DFT results

## reaction Rh(EtCp)(CO)2* → Rh(CO)2* + (EtCp)* on Rh(111) precovered with 10.2 H per nm², A = 1.57 nm²
optB88-vdW//rev-vdW-DF2 results
remark: the same calculation in rev-vdW-DF2 missed its lab check on clean surfaces' barriers; DFT didn't follow the whole path
activation energy from the adsorbed reactant: 0.75 eV
transition-state level on the energy profile, with the gas-phase reactant as zero: -2.39 eV
ETS(covered) − ETS(clean), both relative to the gas phase: 0.65 eV

## ordered Hf0.5Zr0.5O2 [Pc], aluminum incorporated on the hafnium sublattice next to aluminum incorporated on the hafnium sublattice (Al_Hf–Al_Hf), polar orthorhombic phase, Hf and Zr in alternate (001) planes, charge -1, spin 1/2, about C1 symmetry, nucleus: Hf with 7 O at 2.05 to 2.31 Å, 3.61 Å from the atom with the most spin
r2SCAN on HSE06 geometries results
remark: this charge is never the stable one; the isotropic part lacks core polarization
A_iso(¹⁷⁷Hf): -8.68 MHz
axial part (A∥ − A_iso)/2 of the ¹⁷⁷Hf hyperfine tensor: 0.48 MHz

## Si2H6 on Co/Si-terminated CoSi(100) with 13.7 preadsorbed Si atoms per nm², A = 1.17 nm²
rev-vdW-DF2 results
remark: this method missed its lab check on clean surfaces; an adsorbed state may be short-lived; it may split as it lands; it binds differently on the clean surface
change in adsorption energy relative to the clean surface (positive = weaker binding): 1.85 eV

## SiH2IN(CH3)2 + HI → SiHI2N(CH3)2 + H2 (gas-phase protonolysis)
PW6B95-D3(BJ)//ωB97X-D3(BJ) results
remark: the same calculation in ωB97M-V missed its lab check on activation energies
298 K activation enthalpy for the singlet channel measured from the separated-reactant asymptote: 117.9 kJ/mol

## CH3CH2I* → CH3CHI* + H* on Ru(0001) precovered with 4.9 I/nm², A = 1.02 nm²
harmonic transition-state theory on r2SCAN+rVV10//rev-vdW-DF2 results
remark: the same calculation in rev-vdW-DF2 missed its lab check on clean surfaces' barriers
log₁₀ of the forward rate constant kf (s⁻¹) at 200 °C: 3.1
log₁₀ of the forward rate constant kf (s⁻¹) at 300 °C: 4.7
log₁₀ of the forward rate constant kf (s⁻¹) at 400 °C: 5.9
log10 of the reverse rate coefficient in s⁻¹ per surface site at 300 °C, for unit coverages of the reacting species: 7.3

## rutile SnO2, aluminum incorporated on the tin sublattice next to aluminum incorporated on the tin sublattice (Al_Sn–Al_Sn), charge -1, spin 1/2, about Cs symmetry, nucleus: Sn with 6 O at 2.05 to 2.10 Å, 4.69 Å from the atom with the most spin, mean of 2 alike
HSE06 results
remark: the isotropic part lacks core polarization
A(¹¹⁹Sn) principal value (smallest in magnitude): 10.2 MHz
intermediate-magnitude principal component of the tin-119 hyperfine interaction: 13.7 MHz
largest-magnitude principal value of the ¹¹⁹Sn hyperfine tensor: 13.7 MHz

## sapphire (Al2O3), technetium incorporated on the aluminum sublattice (Tc_Al), net spin moment: 1 μB for charge -1, 0 μB for charge -2
HSE06 results
remark: a lower electronic state was found; such values missed their lab check
free-to-bound emission linewidth at 0 K (hole capture in charge state -2): 0.72 eV

## GaAl7N8 [Cm], Ir on Al's site, an ordered alloy, on the 4b site with 4 N neighbours at a mean 1.89 Å
HSE06 results
remark: a charge may not be stable
lower end of the stable charge-state range: -3 e

## amorphous InZnO_x (In/Zn = 1/1), In atom (bonded to 5 O; to 6 O without the defect; 3.78 Å from the defect) at an O vacancy holding one H (charge -1; as H on metal; the missing O was bonded to 1 In and 2 Zn; nearest metals Zn at 1.8 Å, In at 2.4 Å, Zn at 2.4 Å, In at 3.4 Å and Zn at 3.7 Å)
LAK on r2SCAN geometries results
remark: such values missed their lab check, which had only other elements; a learned potential made the glass; it may ionize in a larger cell; metals trap two of the electrons, and in HSE06 such forms are almost never as stable as charge +1
C_Q (e²qQ/h) of ¹¹⁵In: 187 MHz

## solid Zr(C11H19O4)2(NMe2)2 (C11H19O4 has SMILES CC(C)(C)OC(=O)C=C([O-])OC(C)(C)C), molecular crystal, SG P-1, 4 f.u./primitive cell, hypothetical packing modeled on the Ti analog
r2SCAN-D4//rev-vdW-DF2 results
remark: the same calculation in rev-vdW-DF2 missed its lab check on differences between like compounds
vibrationless sublimation energy Δ_subE at 0 K: 122.7 kJ/mol
ΔH_subl at 298 K (est., static energy less 2RT): 117.8 kJ/mol
D4 dispersion correction to the static sublimation energy: 92.7 kJ/mol

## monoclinic ZrO2 [P2_1/c], oxygen self-interstitial (O_i), net spin moment: 0 μB for charge +2, 1 μB for charge +1
HISS results
remark: a lower electronic state was found; one charge is never the lowest (negative U); the carrier changes its orbital on the way; such barriers missed their lab check, and real ones can be far lower
Eb (Marcus), electron capture, q = +2: 0.12 eV

## amorphous In-Ga-Zn-O (In:Ga:Zn = 1:4:1), In atom (with a share of the trapped electrons; neighbours O at 2.14, 2.23, 2.35 and 2.62 Å; nearest metal Zn at 2.90 Å; 4.02 Å from the defect) at interstitial H (charge -1; as a hydroxyl; nearest metals Zn at 2.4 Å, Ga at 2.5 Å, In at 2.6 Å, Zn at 2.7 Å and Zn at 2.7 Å)
HSE06 on r2SCAN geometries results
remark: such values missed their lab check, which had only other elements; a learned potential made the glass; it may ionize in a larger cell; metals trap two of the electrons, and in HSE06 such forms are almost never as stable as charge +1
C_Q (e²qQ/h) of ¹¹⁵In: -328 MHz
asymmetry parameter η of the electric field gradient tensor: 0.63